{"compound": "Ag2HgGeTe4", "space_group": "I-42m", "method": "r2SCAN+D3(BJ)", "computed band gap [eV]": 0.00}
{"compound": "strontium lanthanum tantalum oxide Sr2LaTaO6", "space_group": "C2/m, no. 12", "method": "WC", "computed band gap [eV]": 3.50}
{"compound": "Y3TiO6", "space_group": "R3", "method": "HSE06", "remark": "doubtful", "computed band gap [eV]": 2.51}
{"compound": "Li4ZnN2", "space_group": "C2/m", "method": "PBEsol", "computed band gap [eV]": 1.07}
{"compound": "Ga2NP", "system": "(110) thin film, ~9 Å thick, indexed on the ordered crystal's axes, outermost P replaced by Sb", "method": "r²SCAN", "computed band gap [eV]": 1.76}
{"compound": "titanium indium nitride Ti2In2N", "space_group": "C2/m, no. 12", "method": "PBEsol+DMFT", "computed band gap [eV]": 0.00}
{"compound": "Cd2BaRb2Se2S2", "space_group": "Cm, no. 8", "method": "PBEsol", "computed band gap [eV]": 1.40}
{"compound": "palladium chromium oxide PdCrO4", "space_group": "Cmmm, no. 65", "method": "TM", "computed band gap [eV]": 0.00}
{"compound": "Ca-Hg-Sn compound CaHgSn", "system": "(10-10) thin film, about 8 Å thick, with silver in place of the outermost mercury", "method": "HSE06", "computed band gap [eV]": 0.00}
{"compound": "zirconium sulfide Zr2S", "space_group": "P-3m1, no. 164", "method": "AM05", "computed band gap [eV]": 0.00}
{"compound": "lanthanum iridium tin antimonide LaIr2SnSb", "space_group": "P4/nmm, no. 129", "system": "(100) facet, t_film = 8.8 Å", "method": "LDA", "computed band gap [eV]": 0.00}
{"compound": "Th2Al2C3", "space_group": "Pnnm", "system": "(010) surface, 5.8 Å film", "method": "r2SCAN+SOC", "computed band gap [eV]": 0.26}
{"compound": "Ta-Pd compound TaPd2", "space_group": "Immm, no. 71", "system": "(100) facet, t_film = 7.1 Å", "method": "r2SCAN+SOC", "computed band gap [eV]": 0.00}
{"compound": "NbNi2Zn3", "space_group": "P4/mmm", "system": "(110) surface, 8.1 Å film", "method": "r²SCAN", "computed band gap [eV]": 0.00}
{"compound": "MgSi2O5 (001)", "space_group": "Cmcm, no. 63", "system": "t_film = 4.8 Å", "method": "HSE12s", "computed band gap [eV]": 5.03}
{"compound": "Sn4GeS4Se6", "space_group": "Cm, no. 8", "method": "HSE06+D3(BJ)", "computed band gap [eV]": 1.11}
{"compound": "ThCr2Si2-type Fe2TbGe2", "method": "HSEsol", "computed band gap [eV]": 0.00}
{"compound": "Tl2HfSe3", "space_group": "P21/m", "method": "HSE06", "computed band gap [eV]": 1.25}
{"compound": "Fe-Co-Pd compound FeCo3Pd2", "space_group": "P3m1, no. 156", "system": "(11-20) facet, t_film = 6.5 Å", "method": "HSEsol", "computed band gap [eV]": 0.00}
{"compound": "Sm2OS2", "space_group": "P2_1/c, no. 14", "method": "PBEsol", "computed band gap [eV]": 0.00}
{"compound": "InBSb2 (11-20)", "space_group": "P3m1, no. 156", "system": "t_film = 4.0 Å", "method": "r²SCAN", "computed band gap [eV]": 0.90}
{"compound": "RuRh2NiAl4", "space_group": "P4mm", "system": "(110) surface, 10.5 Å film", "method": "SG4", "computed band gap [eV]": 0.00}
{"compound": "potassium copper hydride KCuH2", "space_group": "C2/m, no. 12", "system": "(110) facet, t_film = 8.3 Å", "method": "r²SCAN", "computed band gap [eV]": 1.96}
{"compound": "MgSc3Ru2", "space_group": "P4/mmm", "method": "vdW-DF2", "computed band gap [eV]": 0.00}